Calculated properties

amorphous InGaZnO4, In atom (bonded to 5 O; 3.73 Å from the defect) at interstitial H (charge -1; as H on metal; nearest metals In at 1.8 Å, Zn at 2.0 Å, In at 2.2 Å, In at 2.7 Å and Zn at 2.8 Å) by LAK on r2SCAN geometries (remark: such values missed their lab check, which had only other elements; a learned potential made the glass; usually not the lowest form at this charge) → ¹¹⁵In quadrupolar coupling constant C_Q -133 MHz